Calculated properties

According to r2SCAN+rVV10, a wurtzite Al0.67Sc0.33N(0001) film sandwiched between two Pt(111) electrodes under short-circuit boundary conditions (8 cation planes thick, ordered alloy with zigzag chains of the rarer cation, fcc Pt strained to fit the film, abrupt single-domain model, polarized from bottom to top, with one N vacancy in the layer of cation plane 4 from the bottom, one per 55 Å², neutral cell, planes counted from the interface that the polarization points away from) (remark: not checked against measurements) has a ΔE_band relative to EF at cation plane no. 7 (defective − defect-free) of -0.25 eV and a ΔE_band relative to EF at cation plane no. 8 (defective − defect-free) of -0.11 eV.

At the r2SCAN+rVV10 level, a short-circuited TiN(111)/Al0.67Sc0.33N(0001)/TiN(111) capacitor with a wurtzite film and Ti-terminated electrodes (8 cation planes thick, ordered alloy with zigzag chains of the rarer cation, rock-salt TiN strained to fit the film, abrupt single-domain model, polarized from bottom to top, with one added H atom in the layer of cation plane 4 from the bottom, one per 55 Å², neutral cell, planes counted from the interface that the polarization points away from) (remark: not checked against measurements; the electrode is strained by up to 5.6%) shows a ΔE_band relative to EF at cation plane no. 7 (defective − defect-free) of -0.28 eV and a ΔE_band relative to EF at cation plane no. 8 (defective − defect-free) of -0.13 eV.